{"formula": "the reaction Sc(Me-amd)2* → Sc(CH3NC(CH3)NCH2)(Me-amd)* + H* on Sc/Si-terminated ScSi(010) (axes c < a < b)", "case": "Me-amd: N,N'-dimethylacetamidinate", "xc": "r2SCAN+rVV10//rev-vdW-DF2", "remark": "the same calculation in rev-vdW-DF2 missed its lab check", "activation barrier from the adsorbed reactant [eV]": 1.01}
{"formula": "Ti5Si3", "sg": "P63/mcm", "case": "Br migration by the interstitial mechanism", "xc": "r²SCAN", "remark": "not checked against measurements", "migration barrier for diffusion in three dimensions (without zero-point energy) [eV]": 6.72, "migration barrier for diffusion in three dimensions (with zero-point energy) [eV]": 6.71}
{"formula": "the aqueous cleavage of the Hf-O bond of HfF3-OSi(OH)3 (a cluster model of a silicate of Hf) by HCl", "case": "3 further explicit waters, etchant at 1 mol/L, its parts already together, a path on which the metal first binds the new group", "xc": "ωB97M-V/C-PCM//B3LYP-D4", "remark": "this method missed its lab check; in ωB97M-V/SMD it lies below a neighboring minimum, so is no barrier from that side; includes the metal's uptake of water; the metal may hold too few waters; forms with a further bridge, which can be much lower, were left out", "Gibbs energy of the second transition state relative to the separated reactants (H transfer, 25 °C) [kJ/mol]": -105.4}
{"formula": "reaction Ru(CH2CHCHCH2)(PhEt)* → Ru(PhEt)* + CH2CHCHCH2* on Ru(0001) precovered with 5.0 O per nm²", "case": "1.59 nm² cell, PhEt: ethylbenzene", "xc": "rev-vdW-DF2", "remark": "this method missed its lab check on clean surfaces' barriers; a pose with a barely broken bond is lower; an adsorbed state may be short-lived; the barrier may be far too high, as the path may not begin at the reactant's lowest pose; DFT didn't follow the whole path", "activation barrier from the adsorbed reactant [eV]": 1.14}